Simulation summary

crystal; symmetry; case; theory; remark; result
Si44N62H26 model of a-SiN:H with 20% hydrogen content; -; reaction Si-H + H2O → Si-OH + H2 of one molecule with one Si-H bond, lowest of all such bonds tested; rev-vdW-DF2 on r2SCAN+rVV10 geometries; "the same calculation in r2SCAN+rVV10 missed its lab check on reaction energies; the glass is a bond-switching model"; ΔE_rxn (vs. free molecule + empty glass, by-product removed to the gas phase, negative = favourable) -1.35 eV
monoclinic Ga2O3; -; N_O, charge 0, spin 1/2, on the O site with 3 Ga at a mean 1.87 Å, about Cs symmetry, nucleus: O with 3 Ga at 1.84 to 1.95 Å, 2.95 Å from the atom with the most spin; hybrid DFT (HSE06); -; "isotropic hyperfine interaction with the oxygen-17 nucleus -4.57 MHz; ¹⁷O dipolar hyperfine coupling T (A∥ = a_iso + 2T) -4.26 MHz; electric quadrupole interaction constant eQV_zz/h of O-17 6.27 MHz; asymmetry parameter η 0.05; net spin within the atom's Voronoi cell 0.023 electrons; s-orbital spin population in the atom's PAW sphere 0.001 electrons"
zinc-blende SiGe; -; H_i-V_Si pair, an ordered alloy, charge -1, C3v symmetry, local vibrational mode: the highest of 2, mainly a stretch of Ge-H; DFT (r2SCAN); "the ground state's spin is unsure; another spin is lower in r2SCAN"; "fractional contribution of the defect's hydrogen atom to the kinetic energy of the mode 0.99; displacement angle θ relative to ⟨111⟩ (defect H) 0 degrees"
AuAl2; Fm-3m; one H atom captured by the Au monovacancy; RPBE on rescaled r2SCAN geometries; not checked against measurements; "log10 of the vacancy concentration per host atom required to trap 50% of the H at 100 °C -12.6; log10 of the vacancy concentration per host atom required to trap 50% of the H at 400 °C -7.1; log10 of the vacancy concentration per host atom required to trap 50% of the H at 800 °C -4.6"
amorphous InGaZnO_x (In/Ga/Zn molar ratio 4/2/3); -; O atom (bonded to 1 In and 2 Ga at 1.85 to 2.05 Å), quenched structure 1, no defects; LAK on r2SCAN geometries; "such values missed their lab check; a learned potential made the glass"; oxygen-17 quadrupolar coupling C_Q 5.48 MHz
clean (110) surface of tungsten; -; "reaction HfCp2Cl2 → C10H9Cl2Hf* + H* (by C-H scission; HfCp2Cl2 = dichlorobis(cyclopentadienyl)hafnium) at a full inhibitor layer of acetylacetone (enol) (bound by Hacac → C5H7O2* + ½ H2; 2.7 per nm²), 1.48 nm² supercell, gas pressure 10 Pa"; transition-state theory on r2SCAN+rVV10; "not checked against measurements; assumes that the H is carried off; with estimated vibrations"; "log10(r_net / s⁻¹) per site at 150 °C, competing reactions neglected -28.2; log10(r_net / s⁻¹) per site at 250 °C, competing reactions neglected -23.2; log10(r_net / s⁻¹) per site at 350 °C, competing reactions neglected -19.7"
amorphous SiO2 with 4.1 OH per nm²; -; reaction O-H* + SiMe3(OEt) → O-SiMe3* + EtOH (first ligand exchange), 1.45 nm² cell; r2SCAN+rVV10; "this method missed its lab check on barriers; one patch of a glass that a learned potential made"; "surface reaction barrier from the adsorbed reactant, E_act 1.31 eV; apparent activation energy (TS relative to the separated reactants) 0.27 eV; backward barrier from the adsorbed products 1.41 eV"
LaF3 surface with (0001) orientation; -; reaction La* + F* + iPrOH(g) → La(OiPr)* + HF(g) at a top La atom (originally bonded to 9 F), surface unit cell of 1.33 nm²; rev-vdW-DF2//r2SCAN+rVV10; not checked against measurements; ligand uptake energy (negative = exothermic) 0.36 eV
2H-MoSe2:P (P63/mmc, [P] = 6.7×10²⁰ cm⁻³, 2.08% of Se sites); -; neutral dopants periodically arranged in the layered bulk, cell fixed to the undoped r2SCAN+rVV10 one, spin-orbit interaction omitted; r2SCAN on r2SCAN+rVV10 geometries; not checked against measurements; "energy of the conduction valley at 0.25 of the way from K to H relative to the band edge (undoped host) 0.179 eV; change on doping in the energy of the conduction valley at 0.25 of the way from K to H relative to the band edge -0.024 eV; depth of the valence valley at K below the valence band edge (undoped host) 0.323 eV; change on doping in the depth of the valence valley at K below the valence band edge 0.057 eV"
4H-SiC; -; In_Si, 4H polytype, charge 0, spin 1/2, on the hexagonal site of Si, about C1 symmetry, nucleus: C with 3 Si at 1.84 to 1.86 Å and 1 In at 2.13 Å, 3.47 Å from the atom with the most spin; r2SCAN on HSE06 geometries; -; net spin within the atom's Voronoi cell 0.153 electrons
Al monomer at a close-packed step on Cu(100); -; -; transition-state theory on r2SCAN+rVV10; this method missed its lab check on barriers; "rate constant k(25 °C) per path for descent of the step by hopping 1.0 s⁻¹; rate constant k(100 °C) per path for descent of the step by hopping 390 s⁻¹; rate constant k(250 °C) per path for descent of the step by hopping 340000 s⁻¹; rate constant k(400 °C) per path for descent of the step by hopping 1.4e+07 s⁻¹"
the gas-phase ion-pair formation e⁻ + BCl2(OH) → BCl(OH)⁺ + Cl⁻ + e⁻; -; -; r2SCAN-D4//ωB97X-D3(BJ); not checked against measurements; thermodynamic threshold energy at 0 K 8.64 eV
H-covered Si(110) surface, apart from the reacting sites; -; reaction Si2H6(g) → SiH3* + SiH3* (dissociative adsorption) at two bonded surface atoms (bare Si and bare Si), surface cell area 1.25 nm²; r2SCAN+rVV10; -; "ΔE_ZPE of the intrinsic activation barrier (adsorbed state → TS) -0.06 eV; ZPE contribution to the saddle-point energy relative to the separated reactants -0.03 eV; zero-point vibrational contribution to ΔE_ads in the pre-reaction state 0.03 eV; ZPE contribution to the overall reaction energy, from the separated reactants to the product 0.08 eV"
AlN(10-10) with all Al on-top sites singly occupied by NH2 and all N on-top sites by H; -; "band of the antisymmetric C-H stretch of CH3 bonded to N (the higher in wavenumber of 2 such; 3 modes per cell) at the reacting site after the step N-H* + Hf(NMe2)4 → N-Hf(NMe2)3* + HNMe2, 0.9 nm² supercell"; DFT-PBEsol; the product may have lower forms; ω_harm (intensity-weighted mean) 2972 cm-1
bulk SnO2 (P42/mnm) in which F substitutes for 2.08 mol% of the O (dopant density 1.1×10²¹ cm⁻³); -; neutral dopants arranged periodically, fixed undoped r2SCAN cell, without spin-orbit interaction; HSE06 on r2SCAN geometries; not checked against measurements; EF − EC 1.332 eV
Sn_In near the a-HfO2/a-In2O3 interface; -; 6.6 Å deep in a-In2O3, measured from interface 1; TASK; "one site in one model; shallow levels aren't counted"; charge state stable throughout the band gap of amorphous In2O3 1 e